rVV10 run on PbCl₄ (lead tetrachloride) (I4̄2m), under 4.5 GPa finished: min. optical phonon freq. at Γ (imag. as negative) = 53.61 cm-1
r²SCAN run on In₆P₃AsSb₂ (P3m1), uniaxial [11̄00] strain of -0.5% finished: min. optical phonon freq. at Γ (imag. as negative) = 26.06 cm-1